Calculations on gaseous MoCl(NH2) (name: amidochloromolybdenum) with binary-encounter-Bethe (BEB) theory on Hartree-Fock orbitals with an ωB97M-V threshold (remark: not checked against measurements; Hartree-Fock's electronic state may differ from DFT's) yield an electron-impact ionization rate coefficient (Maxwellian electrons, kT = 2 eV) of 4.4e-16 m³/s, an electron-impact ionization rate coefficient (Maxwellian electrons, kT = 3 eV) of 3.1e-15 m³/s, an electron-impact ionization rate coefficient (Maxwellian electrons, kT = 5 eV) of 1.8e-14 m³/s and an electron-impact ionization rate coefficient (Maxwellian electrons, kT = 10 eV) of 8.4e-14 m³/s.
With binary-encounter-Bethe (BEB) theory on Hartree-Fock orbitals with an ωB97M-V threshold, we obtain for gaseous MoMe(CO)3 (name: tricarbonyl(methyl)molybdenum) (remark: not checked against measurements; Hartree-Fock's electronic state may differ from DFT's) an electron-impact ionization rate coefficient (Maxwellian electrons, kT = 2 eV) of 6e-16 m³/s, an electron-impact ionization rate coefficient (Maxwellian electrons, kT = 3 eV) of 3.7e-15 m³/s, an electron-impact ionization rate coefficient (Maxwellian electrons, kT = 5 eV) of 2.1e-14 m³/s and an electron-impact ionization rate coefficient (Maxwellian electrons, kT = 10 eV) of 1e-13 m³/s.
Calculations on gaseous GeMe2(OH)2 (name: dihydroxydimethylgermane) with binary-encounter-Bethe (BEB) theory on Hartree-Fock orbitals with an ωB97M-V threshold (remark: not checked against measurements) yield an electron-impact ionization rate coefficient (Maxwellian electrons, kT = 2 eV) of 1.4e-16 m³/s, an electron-impact ionization rate coefficient (Maxwellian electrons, kT = 3 eV) of 1.5e-15 m³/s, an electron-impact ionization rate coefficient (Maxwellian electrons, kT = 5 eV) of 1.2e-14 m³/s and an electron-impact ionization rate coefficient (Maxwellian electrons, kT = 10 eV) of 7.1e-14 m³/s.
With binary-encounter-Bethe (BEB) theory on Hartree-Fock orbitals with an ωB97M-V threshold, we obtain for gaseous Zn(SMe)2 (name: bis(methanethiolato)zinc) (remark: not checked against measurements) an electron-impact ionization rate coefficient (Maxwellian electrons, kT = 2 eV) of 8e-16 m³/s, an electron-impact ionization rate coefficient (Maxwellian electrons, kT = 3 eV) of 5.3e-15 m³/s, an electron-impact ionization rate coefficient (Maxwellian electrons, kT = 5 eV) of 2.9e-14 m³/s and an electron-impact ionization rate coefficient (Maxwellian electrons, kT = 10 eV) of 1.3e-13 m³/s.